First-principles data

Within DD-PBE0 on HSE06 geometries, Sn_Si-Zn_Si in diamond cubic elemental silicon [Fd3̄m, #227] (q = -1, S = 1/2, approximately C_3v symmetry) is found to have a combined contribution of all silicon atoms to the net spin magnetisation of 0.59 electrons, a combined contribution of all tin atoms to the net spin magnetisation of 0.27 electrons and a combined contribution of all zinc atoms to the net spin magnetisation of 0.14 electrons.